DFT results

Task: estimate the r²SCAN result for PtTe2 (R-3m).
Answer: energy width of the hyperbolic regime 0.00 eV, chroma C* 2, CIELAB lightness 77, CIELAB a* -2, CIE 1976 colour parameter b* 1 and minimum plasma energy over polarizations 2.53 eV

Q: What does r2SCAN+rVV10 give for InGaTe2 (R3m) (temperature: 300)?
A: The c-axis phonon thermal conductivity κ_ph at T = 300 K (Boltzmann transport equation, r²SCAN meta-GGA) is 1.29 W/mK.

Q: What does Boltzmann equation in the hybrid HSE06 give for Tl2VO3 (Pnma) (remark: without scattering by spins)?
A: The κ_ph anisotropy ratio (max/min, 300 K, HSE06-BTE) is 2.68, the phonon thermal conductivity κ_ph in the direction where it is lowest, from the Boltzmann equation with HSE06 at 300 K is 0.42 W/mK and the Tr(κ_ph)/3 at 300 K at the HSE06 level is 0.67 W/mK.

Task: estimate the PBEsol result for the (111) facet of Mg2NiCuGeP (Pmm2) (no spin).
Answer: surface formation energy 1.08 J/m²

Task: estimate the r²SCAN result for Re8CuSi5 (P4/mmm).
Answer: total magnetic moment per atom 0.00 Bohr magnetons per atom

Q: What does HSE06 give for Sn3I4Cl2 (Pnma)?
A: The theoretical bandgap energy is 2.98 eV.

Task: estimate the r²SCAN result for the (100) surface of Tc5Si3 (I4/mcm).
Answer: work function φ 4.50 eV

Q: What does r²SCAN give for hexagonal epsilon-niobium nitride?
A: The r.m.s. velocity on the Fermi surface is 4.02 10⁵ m/s, the a-axis plasma frequency is 4.22 eV, the Drude plasma frequency for E ∥ b is 4.22 eV, the plasma energy along the c direction is 4.18 eV and the plasma frequency anisotropy ω_p,max/ω_p,min is 1.01.

Q: What does r2SCAN+U give for KNi2CoO6 (C2/m) (temperature: 300)?
A: The c-axis lattice thermal conductivity at 300 K from the Boltzmann transport equation with r2SCAN+U is 5.60 W/mK.

Task: estimate the strained cells' stresses (r2SCAN+U+rVV10) result for CsNi2CoO6 (P-31m) (temperature: 600, bands: hse06, carriers: electrons, doping: 19).
Answer: P-wave modulus M as provided to AMSET 124 GPa

Q: What does a calculation of the electrons' pair interaction (RPA screening on LDA's bands, with Morel-Anderson retardation) give for Sn6SbAs7 (R-3)?
A: The μ* (ħω_ph = 25 meV) is 0.07.

Task: estimate the r2SCAN+rVV10 result for InAl2Sb3 (Cc).
Answer: mean atomic volume 30.8 Å³ per atom